Computed values

- monoclinic zirconium oxide (space group No. 14), Y at the Zr position, total magnetization (μB): 2 for q = +1, 1 for q = 0, metastable minimum for q = +1: HISS (remark: the same atoms are lower as another defect; the host itself traps this carrier about as well; this method missed its lab check) ε(+/0) − Ev 0.75 eV, Ec − ε(+/0) 5.39 eV
- c-silicon, substitutional Cd, N↑ − N↓ equivalent to 2 μB at q = 0 and 1 μB at q = -1: r²SCAN + one-dimensional multiphonon theory with HSE06 coupling (remark: the spin is unsure; the carrier changes its orbital on the way; from an extrapolated curve; other routes probably dominate; such values missed their lab check badly, and real capture can be far faster) direct multiphonon hole capture cross-section at 300 K, charge state -1 2.2e-18 cm²
- cubic AlAs (aluminum arsenide) (space group No. 216), perfect dislocation of pure screw character, Burgers vector 1/2⟨110⟩, line along ⟨110⟩, core structure: glide set, reconstructed with a double period, dipole array with cores 20 Å apart: r²SCAN (remark: not checked against measurements) shortest Al–As bond in the dislocation core 2.40 Å, maximum Al–As bond length at the dislocation core 2.60 Å, As-As bond length at the dislocation core 2.60 Å, Al-Al bond length at the dislocation core 2.74 Å
- wurtzite aluminum nitride, Os at the Al position, N↑ − N↓ equivalent to 1 μB at q = +2 and 0 μB at q = +1: r²SCAN (remark: such energies were too low in their lab check) Eem for electron capture at q = +2 (vertical, if radiative) 3.31 eV, E_opt (vertical), electron photoionization to the conduction band from charge +1 4.56 eV, photon energy of vertical emission on hole capture at charge +1, if radiative 0.34 eV, E_opt (vertical), hole photoionization to the valence band from charge +2 1.59 eV
- a-Ga-Zn-O (cation ratio Ga:Zn = 5:1), O atom (bonded to 3 Ga at 1.82 to 1.95 Å), quenched sample no. 5, free of defects: r²SCAN (remark: such values missed their lab check; a learned potential made the glass) ¹⁷O C_Q 6.28 MHz, asymmetry parameter η of the electric field gradient tensor 0.35
- reaction Al(CH3)* → Al* + CH3* on Al/Rh-terminated RhAl(110) precovered with 4.0 Cl per nm², A = 1.01 nm²: harmonic transition-state theory on r²SCAN+rVV10//rev-vdW-DF2 (remark: the same calculation in rev-vdW-DF2 missed its lab check on clean surfaces' barriers; the barrier may be too high, as the path starts above the reactants' lowest state) log10 k_fwd (s⁻¹) at 200 °C -8.7, log10 k_fwd (s⁻¹) at 300 °C -5.1, log10 k_fwd (s⁻¹) at 400 °C -2.6
- uncovered (111) face of copper, C atom (in C10H14CuO4; bonded to H, 2 C and Cu) of the adsorbed product of the step Cu(acac)2 → Cu(acac)* + acac*, areal coverage of 1.14 per square nanometer: r²SCAN+rVV10 (remark: the product may have lower forms) d_C-H 1.09 Å, C–C bond length 1.43 Å, d_C-Cu 2.15 Å, z − z(top heavy atom of the adsorbate-free surface) 3.2 Å
- interstitial H in amorphous In-Sn oxide (In:Sn = 5:1): DD-PBE0 (remark: a learned potential made the glass; not checked against measurements; some of its traps are shallow in r2SCAN, and may ionise in a larger cell) std. dev. across sites of the relative energy of OH with two neighboring trapped electrons vs. the hydride (charge -1) 0.48 eV